{"formula": "SiC", "sg": "Imm2", "case": "+0.8% biaxial strain in the (100) plane", "xc": "Tersoff (force field)", "energy relative to the unstrained cell [meV/atom]": 2.798, "mean in-plane stress, positive in tension [GPa]": 4.848}
{"formula": "In5GaSe3S3", "sg": "P3m1, No. 156", "case": "(0001) plane strained biaxially by +1.5%", "xc": "PET-OMAD-S+D3(BJ) (machine-learned potential)", "energy relative to the unstrained cell [meV/atom]": 3.211, "mean in-plane stress, positive in tension [GPa]": 1.326}
{"formula": "TiNiGe", "sg": "Pnma, No. 62", "case": "(001) plane strained biaxially by +1.5%", "xc": "HISS", "energy relative to the unstrained cell [meV/atom]": 5.433, "mean in-plane stress, positive in tension [GPa]": 4.424}
{"formula": "Hf2S", "sg": "P63/mmc, No. 194", "case": "-1.2% uniaxial strain parallel to [11-20]", "xc": "DFT (r2SCAN)", "energy relative to the unstrained cell [meV/atom]": 1.431, "uniaxial stress, positive in tension [GPa]": -1.994}
{"formula": "chalcopyrite ZnSnP2", "sg": "I-42d", "case": "+2.4% biaxial strain in the (100) plane", "xc": "DFT-PBEsol", "energy relative to the unstrained cell [meV/atom]": 8.252, "mean in-plane stress, positive in tension [GPa]": 2.408}
{"formula": "β-AuSe", "sg": "C2/m", "case": "+0.5% uniaxial strain along [001]", "xc": "HSE06+D3(BJ)", "energy relative to the unstrained cell [meV/atom]": 0.055, "uniaxial stress, positive in tension [GPa]": 0.143}
{"formula": "Al4As3Sb", "sg": "Pmm2, No. 25", "case": "+1% biaxial (001) strain at constant perpendicular cell length", "xc": "DFT-PBEsol", "energy relative to the unstrained cell [meV/atom]": 2.150, "mean in-plane stress, positive in tension [GPa]": 1.436}
{"formula": "CsSnH", "sg": "Ama2, No. 40", "case": "+0.75% [010]/[100] shear strain", "xc": "r²SCAN+SOC", "energy relative to the unstrained cell [meV/atom]": 0.009, "shear stress [GPa]": 0.011}